Calculated properties

Compound	Case	Functional	Remark	Result
Σ5 (310)[001] symmetric tilt coincidence-site-lattice boundary in CsCl-type RuAl with Zn occupying the Ru site	on a Ru site at a distance of 2.5 Å from the grain boundary plane, 1 solute atom per 0.84 nm² of boundary	DFT (r2SCAN)	not checked against measurements	ΔE_seg from a substitutional site in bulk RuAl (negative = attractive) 0.41 eV
Cl-for-Ru substitution at the CSL interface of RuAl(110) and TiN(111) (N-terminated)	interfacial solute density of one atom per 1.64 nm², 13:21 surface cells in coincidence at 11.3°, TiN side strained by 1.7% and -1.2%	RPBE	not checked against measurements; an idealized interface, with no sites tried inside the TiN	lowest segregation energy, referenced to a substitutional site in bulk RuAl (negative values favour segregation) -1.79 eV
Ti substituting for Ru at the metastable form of the coincidence interface of RuAl(110) with O-terminated α-quartz SiO2(0001)	one solute atom per 1.26 nm², matched at 10:6 surface cells, rotated by 0°, SiO2 strained by 1.1% and -1%	RPBE	not checked against measurements; an idealized interface, with no sites tried inside the SiO2; the partner has distorted; the clean interface may be only metastable; the host has moments that may be an artifact; the interface was relaxed in a higher electronic state	lowest segregation energy, referenced to a substitutional site in bulk RuAl (negative values favour segregation) -3.43 eV